GW (G₀W₀@r²SCAN) gives rhombohedral BeZn₅S₄Te₂ [No. 146] a calculated minimum direct band gap of 2.476 eV and a median optical transition energy E_med of 6.788 eV.

BEEF-vdW predicts that monoclinic As₂STe₂ [No. 10] has a calculated minimum direct band gap of 0.424 eV.

GGA-PBEsol gives triclinic Ge₃SbO₄F₃ [No. 1] (on the lattice of Ge3PO4F3) a calculated minimum direct band gap of 2.312 eV.

HSE gives tetragonal FeGa₃ (iron trigallide) [No. 136] (+2.25% shear strain between [100] and [001]) a calculated minimum direct band gap of 1.500 eV.